Calculated properties

the dissociation of SiHF* into SiH* and F* on Si-terminated hexagonal MoSi$_2$(10-11) was studied in RPBE//rev-vdW-DF2 (remark: not checked against measurements), where its reaction energy (each species adsorbed separately) equals -0.16 eV.
MoF$_6$_ads + SiH$_3$_ads → MoF$_5$_ads + SiH$_3$F_ads over Mo(111) was studied in rev-vdW-DF2 (remark: this method puts whole depositions too far uphill), where its reaction energy (each species adsorbed separately) equals -0.87 eV.
the reaction Ru(cod)(CO)3* → Ru(CO)3* + cod* on Ru(0001) (cod: 1,5-cyclooctadiene) was studied in rev-vdW-DF2 (remark: this method puts whole depositions too far uphill; a ligand is bound by another atom than usual), where its reaction energy (each species adsorbed separately) equals -0.31 eV.
the reaction CH2N* → HCN* + H* on Rh(111) was studied in RPBE//rev-vdW-DF2 (remark: not checked against measurements), where its reaction energy (each species adsorbed separately) equals 0.16 eV.